Computed values

Q: What does GGA-PBEsol give for magnetite (Fe3O4) (Fd-3m) (remark: doubtful: the average over energy may be far from the value at the Fermi level itself, and can even change the other way)?
A: The spin polarisation near the Fermi level is -65.20 %.

Task: estimate the GGA-PBEsol result for tetragonal Co1 Fe1 Mn1 (I4mm) (+2% uniaxial strain along [100], other dimensions held) (remark: doubtful).
Answer: spin polarisation near the Fermi level 51.64 % and uniaxial stress, positive in tension 5.191 GPa

Q: What does GGA-PBEsol give for tetragonal Ca1 O6 Ru2 Sr1 (P4/mmm) (at 12 GPa)?
A: The spin polarisation near the Fermi level is 8.71 %.

Q: What does GGA-PBE give for post-perovskite calcium iridate (at 16 GPa)?
A: The spin polarisation near the Fermi level is -7.98 %.